First-principles data

compound & symmetry & method & remark & V/N [A^3/atom] \\
\hline
SnC₂O₆ & C222 & MACE-MPA-0 (machine-learned potential) & doubtful: it relaxed to a cell whose proportions differ from the given one's by over 8% & 12.2 \\